Calculations on the aqueous conversion of [Ba(C3H2O4)(H2O)8] (tricapped trigonal prismatic, singlet, ligand bound by 1 carboxyl O) to [Ba(C3H2O4)(H2O)6] (dodecahedral, singlet, ligand bound by 2 carboxyl O) (balanced by liquid water; ligand, in any protonation state: malonate) with ωB97M-V/SMD//B3LYP-D4 with no outer waters (remark: not checked against measurements) yield a standard ΔG at 25 °C of -21.1 kJ/mol.
Calculations on the etch step *AlF + *F → AlF2(g) (the Al is an adatom, and takes F from the terrace) on Al(111) with 8.2 F per nm² on its terrace (1.10 nm² cell) with rev-vdW-DF2//r2SCAN+rVV10 (remark: not checked against measurements; includes a rearrangement of the surface; other bonds change too; the open-shell product is less sure) yield a product desorption energy of 2.67 eV.
With HSE06-D3(BJ)//r2SCAN+rVV10 with a CCSD(T) cluster correction, we obtain for the etch step (*O)2SiF2 + HCl(g) → (*O)SiClF2 + *OH (HCl breaking the Si-O back bond; once the site has reacted with 1 HF) on amorphous SiO2 with 4.1 × 10¹⁴ F atoms/cm² (at the Si that starts bonded to F at 1.56, F at 1.57, O at 1.60 and O at 1.60 Å, whose 1.60 Å bond breaks, 1.45 nm² cell) (remark: r2SCAN+rVV10 missed its lab check on barriers; one patch of a glass that a learned potential made; one site of one small amorphous model; the surface is metastable, as it has a lower form) a ΔE‡ relative to the adsorbed reactants of 1.59 eV, a relative TS energy (separated reactants = 0) of 1.33 eV, a reverse barrier height of 1.08 eV and a ΔE‡_overall (maximum of Ej − Ei with state j after state i) of 1.59 eV.
Calculations on the elementary step SiH2I2* → SiH2I* + I* on tetragonal MoSi2(112) (Si termination) with C6H6 pre-adsorbed at 1.8 per nm² (1.65 nm² cell) with harmonic transition-state theory on r2SCAN+rVV10//rev-vdW-DF2 (remark: the same calculation in rev-vdW-DF2 missed its lab check on clean surfaces' barriers; an adsorbed state may be short-lived) yield a log10 of the reverse reaction rate per site in s⁻¹ at unit coverages and 300 °C of -1.4.
Calculations on the aqueous cleavage of the Nb-N bond of NbO(OH)2-NHNbO(OH)2 (a cluster model of the oxidised surface of a nitride of Nb) by H3PO4 (3 further explicit waters, etchant at 1 mol/L, a path on which the metal first binds the new group) with LC-ωPBE-D3(BJ)/SMD//B3LYP-D4 (remark: this method missed its lab check; includes the metal's uptake of water; the metal may hold too few waters; forms with a further bridge, which can be much lower, were left out) yield a Gibbs free energy of association of the separated reactants into the reactant complex at 25 °C of -84.6 kJ/mol, an activation free energy from the separated reactants to the first transition state (Nb–O bond formation) at 25 °C of -68.0 kJ/mol, a Gibbs free energy of the first intermediate (bond intact, new non-water ligand on the metal) relative to the separated reactants at 25 °C of -78.4 kJ/mol, a G_rel of the 2nd TS (H transfer, 25 °C, reference: reactants at infinite separation) of -66.9 kJ/mol, a relative Gibbs energy ΔG of INT2 (bond uncleaved, incoming non-water group bound to the metal, 25 °C, separated reactants as zero) of -118.9 kJ/mol and a free energy at 25 °C of the third activated complex (cleavage of the Nb-N bond) with the separated reactants taken as zero of -82.9 kJ/mol.
With PBEsol, we obtain for the band of the O-H stretch of weakly hydrogen-bonded OH bonded to two Zn (one mode per cell) at the reacting site after the step O-H* + O-MoO2Cl* → (O)2MoO2* + HCl (earlier: MoO2Cl2 binds at O-H and loses Cl as HCl) on amorphous InGaZnO4 with 6.9 OH per nm² (1.2 nm² cell) (remark: not checked against measurements; one small patch, and a learned potential made the glass; the product may have lower forms; rough, from few k-points) an absolute IR intensity A per cell (E ∥ surface, both directions summed) of 130 km/mol.
Calculations on interstitial H (charge -1; 0.4 Å into the amorphous SiO2 from the interface; nearest its centre are H at 0.0 Å, Si at 1.6 Å and Zr at 2.1 Å) in a stack of orthorhombic Hf0.5Zr0.5O2(100) on amorphous SiO2 with PBEsol on HSE06 geometries (remark: atoms' shifts narrowly missed their lab check; one small model of the interface; the alloy is an ordered stand-in) yield an initial-state O 1s core-level shift (CLS) in binding energy due to the defect for a single atom at 3.3 Å from its centre (lower in value of 2 inequivalent sites there) of -0.77 eV.
Calculations on an interstitial platinum atom in rocksalt PbSe (Fm-3m) with r2SCAN+rVV10 yield a Bader charge of the Pt atom in charge state 0 of -0.44 e.
Calculations on TiF4 adsorbed on a silicon-terminated C54 TiSi2(111) surface already carrying 3.7 N(CH3)2 per square nanometer (1.36 nm² cell) with RPBE//rev-vdW-DF2 (remark: the same calculation in rev-vdW-DF2 missed its lab check on clean surfaces) yield an adsorption energy E_ads (negative = bound) of 0.02 eV and a change in adsorption energy relative to the clean surface (positive = weaker binding) of -0.07 eV.
With LDA, we obtain for a MgO/CaO superlattice (rock salt, (111) orientation) (2 and 2 cation planes in turn, stress-free, space group R-3m, pseudocubic axes a ≤ b ≤ c) (remark: not checked against measurements) a cell length a of 4.446 angstrom, a lattice parameter b of 4.446 angstrom, a lattice parameter c of 4.446 angstrom, a cell volume per formula unit of 21.98 Å^3 and a largest deviation of α, β or γ from 90° of 0.1 degrees.
With RPBE, we obtain for In at the Σ9 (111)/(-1-15)[1-10] asymmetric tilt grain boundary in fcc Cu (one solute atom per 1.00 nm²) (remark: only its sign in r2SCAN was checked against measurements) a ΔW_sep per solute atom (Rice-Wang), as-cleaved solute site, negative for embrittlement of -0.46 eV.
With r2SCAN-D4//ωB97X-D3(BJ), we obtain for Sb(tBu)Cl2 + e⁻ → SbCl2⁻ + •C(CH3)3 (DEA, gas phase) (remark: not checked against measurements; a ground state's spin is unsure) a 0 K thermochemical limit for the reaction of 0.23 eV.
Calculations on the reaction Mo(PhMe)2* → Mo(PhMe)* + PhMe* on Mo(110) precovered with 9.1 H per nm² (1.75 nm² cell) with harmonic transition-state theory on rev-vdW-DF2 (remark: this method missed its lab check on clean surfaces' barriers; the path may rise further; only an estimate, as no saddle converged; may be too fast, as any rise to the separated fragments isn't counted) yield a log10(k1/s⁻¹), forward step, T = 200 °C of 2.8, a log10(k1/s⁻¹), forward step, T = 300 °C of 4.4 and a log10(k1/s⁻¹), forward step, T = 400 °C of 5.5.
With HSE06 ΔSCF on r2SCAN+rVV10 geometries, we obtain for a surface Ge atom (bonded to Cl and 2 Si, and to O of the adsorbate; 2.1 Å below the adsorbate-free surface's top heavy atom) beside reacted RuO4 (split into O2Ru (on Ge and Si), O (on Ge and Si) and O (on Si)) on Si0.5Ge0.5(100)-(2×1), with one Cl on each dimer atom (coverage 0.82 per nm²) (remark: its lab check passed, but had no case like this; one random arrangement of the alloy; a 3p hole stands in for the 3d one; other products may be lower) a Ge 3d5/2 core ionization energy (relative to the vacuum level of the surface with no adsorbate, calibrated using one experimental peak) of 36.32 eV and a ΔEB(Ge 3d5/2) relative to the substrate line of 1.21 eV.
With binary-encounter-Bethe (BEB) theory on G0W0 levels//ωB97X-D3(BJ), we obtain for gaseous WCp(CO)2 (name: dicarbonyl(cyclopentadienyl)tungsten) (remark: not checked against measurements; a ground state's spin is unsure) a maximum total EI cross section of 24.1 Å² and an incident electron energy at maximum ionization cross section of 74 eV.
With DD-PBE0 on HSE06 geometries, we obtain for an indium vacancy neighboring a hafnium atom occupying an indium lattice site in bixbyite In2O3 (Ia-3) (charge -1, spin 1/2, on the In site with 6 O at a mean 2.18 Å and the In site with 6 O at a mean 2.19 Å, about C1 symmetry, nucleus: In with 6 O at 2.10 to 2.27 Å, 2.22 Å from the atom with the most spin) (remark: this charge is never the stable one) a local spin population from Voronoi analysis of -0.006 electrons.
Calculations on an oxygen vacancy neighboring a carbon atom occupying an oxygen lattice site in baddeleyite-type HfO2 (on the O site with 4 Hf neighbours at a mean 2.20 Å and the O site with 3 Hf neighbours at a mean 2.08 Å, net spin 1 μB at charge +3 and 0 μB at charge +2, in a metastable form at charge +3) with DD-r2SCAN (remark: it has rearranged away from the named sites; one charge is never the lowest (negative U); the host also self-traps holes; such barriers missed their lab check, and real ones can be far lower) yield a classical hole-capture energy barrier from the crossing of the configuration-coordinate curves, initial charge +2 of 0.57 eV and a Marcus barrier height for hole trapping at the defect with charge +2 of 0.51 eV.
With ωB97M-V//ωB97X-D3(BJ), we obtain for the gas-phase dissociation SbCl3(SMe2) → SbCl3 + Me2S (remark: not checked against measurements) a 0 K bond dissociation energy of 0.40 eV.
Calculations on Si-N hydrolysis in Si(OSiH3)2(NH2)-NHSiH3 (SiON cluster model, aqueous, NH3-assisted) (3 further explicit waters, etchant at 1 mol/L, associative path) with LC-ωPBE-D3(BJ)/SMD//B3LYP-D4 (remark: this method missed its lab check) yield a relative Gibbs energy of TS4 (hydrogen transfer, 25 °C, separated reactants taken as zero) of 38.1 kJ/mol, a ΔG(INT4) vs. separated reactants (adduct, 25 °C) of 20.3 kJ/mol, a free-energy difference at 25 °C (fifth transition state, with Si–N cleavage, minus separated reactants) of 26.0 kJ/mol and a Gibbs energy ΔG of the post-reactive complex relative to the reactants at infinite separation (25 °C) of -16.9 kJ/mol.
Calculations on a nitrogen vacancy neighboring a sulfur atom occupying a nitrogen lattice site in w-AlN (charge -1, spin 1/2, about C1 symmetry, nucleus: S with 4 Al at 2.21 to 2.33 Å, part of the defect, 3.46 Å from the atom with the most spin) with DD-PBE0 on HSE06 geometries (remark: the isotropic part lacks core polarization) yield an isotropic hyperfine parameter a for ³³S of 2.75 MHz and an anisotropic ³³S hyperfine parameter b (A∥ = a + 2b) of 0.15 MHz.
Calculations on the gas-phase dissociation Mg(OH)(dmap) → Mg(dmap) + OH (dmap: 1-dimethylamino-2-propoxo) with B2GP-PLYP-D3(BJ)//ωB97X-D3(BJ) (remark: not checked against measurements) yield a 0 K bond dissociation energy of 4.91 eV.
Calculations on InSb (F-43m) with Si replacing 3.12% of the Sb atoms (4.5×10²⁰ cm⁻³) (periodic array of neutral dopants, at the undoped r2SCAN+rVV10 lattice, no spin-orbit coupling) with HSE06 on r2SCAN geometries (remark: not checked against measurements) yield a band velocity renormalization v/v_undoped at the Fermi surface (corrected for Brillouin-zone folding) of 1, an unfolded spectral weight at the Fermi wave vector kF of 99 %, a Si character of the band at the Fermi surface of 1.6 % and a projected weight of the undoped band on the atom to be replaced, at the Fermi surface of 2.5 %.
Calculations on the Al recoil in Al2O3 (corundum structure, bonded to 6 O, 190-atom cell at 0 K, kicked along [0.22 -0.47 0.25 1], 41° from pointing at a bonded neighbour, on a line that passes 0.7 Å from the Al atom 2.6 Å ahead, one trajectory after a recoil of 39.1 eV) with RPBE on r2SCAN geometries (remark: not checked against measurements) yield a stored energy of the relaxed damage of 3.76 eV.
Calculations on a surface N atom (bonded to 2 Si, and to Al of the adsorbate; 0.4 Å below the adsorbate-free surface's top heavy atom; one of 3 alike) beside reacted AlMe2(OiPr) (split into Al (on N), 2 × CH3 (on Si) and C3H7O (on Si)) on adsorbate-free β-Si3N4(0001) (coverage 0.67 per nm²) with r2SCAN+rVV10 (remark: the surface is metastable, as it has a lower form; other products may be lower) yield a shortest N–Si bond length of 1.71 angstrom, a maximum bond distance r_max(N–Si) of 1.72 angstrom and a N–Al bond length to the adsorbate of 1.88 angstrom.
With transition-state theory on RPBE with PBEsol's prefactor, we obtain for a single Ti adatom at a B step (with a triangular microfacet) of Ti(0001) (remark: the same calculation in r2SCAN+rVV10 missed its lab check on barriers; functionals disagree on its spin) an edge-diffusion jump rate per path along the base of the step at 25 °C of 6e+09 s⁻¹, an edge-diffusion jump rate per path along the base of the step at 100 °C of 2e+10 s⁻¹ and an edge-diffusion jump rate per path along the base of the step at 250 °C of 8.1e+10 s⁻¹.
Calculations on a zinc substitutional neighboring a tellurium substitutional in Si-I (charge 0, atom: Te with 3 Si at 2.59 Å and 1 Zn at 2.67 Å, part of the defect) with PBEsol ΔSCF on r2SCAN geometries (remark: such values missed their lab check, which had only other elements; one k-point can split like atoms by about 0.3 eV) yield a ΔEB(Te 3d) relative to Te_Si (q = +2) of -0.92 eV.
With r2SCAN, we obtain for a Zn atom (neighbours O at 1.97, 1.98 and 1.99 Å; H at 1.68 Å; nearest metal Ga at 2.89 Å; 1.68 Å from the defect) at interstitial H (charge -1; as H on metal; nearest metals Zn at 1.7 Å, Zn at 1.7 Å, Ga at 2.6 Å, Ga at 3.0 Å and Zn at 3.6 Å) in non-crystalline In–Ga–Zn oxide with [In]:[Ga]:[Zn] = 1:3:2 (remark: such values missed their lab check; a learned potential made the glass; usually not the lowest form at this charge) a ⁶⁷Zn NQCC (C_Q) of 20.3 MHz and a quadrupolar asymmetry parameter ηQ of 0.48.
With LDA, we obtain for polar orthorhombic (Pca21) ZrO2 with Y on 6.25% of the cation sites and V on 6.25% of the cation sites (stress-free, one quasi-random Zr28Y2V2O64 cell, single domain, axis 1 the long one and 3 along the polarization as counted from fluorite) (remark: not checked against measurements) a stiffness matrix element C11 of 334 GPa, a stiffness matrix element C22 of 358 GPa, a stiffness matrix element C33 of 360 GPa, a stiffness matrix element C23 of 124 GPa, a stiffness matrix element C13 of 111 GPa and a stiffness matrix element C12 of 133 GPa.
Calculations on an O atom (bonded to 2 Ga and 1 Zn; 2.93 Å from the defect) at an O vacancy (charge 0; the missing O was bonded to 2 Ga and 1 Zn; nearest metals Ga at 1.5 Å, Ga at 1.6 Å, Zn at 2.4 Å, Zn at 3.1 Å and Ga at 3.2 Å) in a-Ga-Zn-O (cation ratio Ga:Zn = 2:1) with HSE06 on r2SCAN geometries (remark: such values missed their lab check; a learned potential made the glass) yield a ¹⁷O quadrupole coupling C_Q (eQV_zz/h) of 3.16 MHz.
Calculations on CH3CH2I(a) → CH2CH2I(a) + H(a) on Ru(0001) precovered with 1.3 2,3-dimethylbutadiene/nm² (1.59 nm² cell, dmbd: 2,3-dimethylbutadiene) with r2SCAN+rVV10//rev-vdW-DF2 (remark: the same calculation in rev-vdW-DF2 missed its lab check on clean surfaces' barriers; any barrier to entering the layer is left out; a reactant or product has no intact minimum; further bonds break past the saddle) yield an apparent activation barrier, referenced to the gas-phase reactant of -1.28 eV.
Calculations on cadmium-doped wurtzite ZnS (16.7% of cation sites) (stress-free, one quasi-random Zn40Cd8S48 cell, single domain) with LDA (remark: not checked against measurements) yield a piezoelectric coefficient d33 of 2.9 pm/V, a piezoelectric coefficient d31 of -1.8 pm/V, a piezoelectric coefficient d15 of -4.7 pm/V and a d33,f (clamped film, along c) of 1.66 pm/V.
With G0W0@ωB97X-D3(BJ)//ωB97X-D3(BJ), we obtain for gaseous MoF (name: molybdenum monofluoride) (remark: not checked against measurements) a vertical ionization energy from occupied level 7 (counted from the HOMO, degenerate levels as one) of 34.0 eV.